First-principles data

With r2SCAN, we obtain for the (11-20) surface of InAlO3 in R3m (8.1 Å film) an electron affinity of 4.60 eV. Calculations on the (1 1 0) surface plane of Li₂AuGa in F-43m (10.9 Å thick layer) with r2SCAN+SOC yield a density of states within about 0.2 eV of the Fermi level of 0.334 states/eV per atom. Calculations on Oᵢ× in thenardite (Na₂SO₄) (vs. pure elements, 28 atoms/cell) with PBE yield a formation energy of 2.21 eV. With r2SCAN+rVV10, we obtain for molybdomenite (PbSeO₃) a hole mass (harmonic mean over directions) of 2.271 m_e. With SevenNet-0 (machine-learned potential), we obtain for Lu₂VAsS₈ in I-4m2 a formation energy of -0.91 eV/atom. With HSE06, we obtain for B(C) (next to 2 Si and 2 Sn) in SnSi₃C₄ in Amm2 (sublattice concentration 1/16) a net spin moment of the cell of 0.997 μB and a largest spin moment on one atom of 0.212 μB. Calculations on Bi substituting for Hf in HfZrS4 in P2/m (1 in 4) with LDA yield a calculated widest gap near the Fermi level of 0.881 eV and a calculated gap between filled and empty levels of 0.000 eV. Calculations on Sn₄SiGe₃O₁₆ in Imm2 with PBE yield a volume of 11.0 Å³/atom.